Simulation summary

When SrSi2O5 (Cmce, #64) is calculated with DFT-HSE06, the formation energy from the elements is -2.91 eV atom⁻¹.

When GaZn3AgSe5 (P1, #1) is calculated with DFT-r2SCAN, the formation energy from the elements is -0.71 eV atom⁻¹.

We ran DFT-r2SCAN on Ba(AsF6)(BF4) (Pnma) and found that its formation energy from the elements is -3.08 eV atom⁻¹.

We ran r2SCAN+rVV10 on Cu2AgAsTe4 (I-4, #82) and found that its formation energy from the elements is 0.00 eV atom⁻¹.

When sulvanite-type copper tantalum selenide is calculated with DFT-r2SCAN, the formation energy from the elements is -0.60 eV atom⁻¹.

When Co4Y3 (Immm, #71) is calculated with DFT-r2SCAN, the formation energy from the elements is -0.10 eV atom⁻¹.

We ran DFT-r2SCAN on ZnPdDy (P-62m, #189) and found that its formation energy from the elements is -0.79 eV atom⁻¹.

When GaSc3O6 (Ia-3, #206) (NSP calculation) is calculated with r2SCAN+rVV10, the formation energy from the elements is -3.43 eV atom⁻¹.

When TiGa4Mg8O16 (P-1, #2) is calculated with DFT-r2SCAN, the formation energy from the elements is -2.64 eV atom⁻¹.

We ran DFT-r2SCAN on K16Na16ThO48Te15 (P3, #143) (NSP calculation) and found that its formation energy from the elements is -1.65 eV atom⁻¹.

We ran DFT-r2SCAN on nickeline (NiAs) (P63/mmc) and found that its formation energy from the elements is -0.30 eV atom⁻¹. Measurements on it find a formation enthalpy of -72 kJ/mol (hexagonal, 298 K).

When Zr5U3N8 (R-3m, #166) is calculated with DFT-r2SCAN, the formation energy from the elements is -1.80 eV atom⁻¹.